Computed values

1. Si(001)(2×1)-H, band of the scissor of SiH2 bonded to two Si (2 modes per cell) at the reacting site before the step H* + H* → H2(g) (with one atom from each of two neighbouring top atoms that aren't dimerised (SiH-H and SiH-H); each site atom also has an outer H), 2.4 nm² cell: rev-vdW-DF2 harmonic wavenumber (intensity-weighted mean) 881 cm-1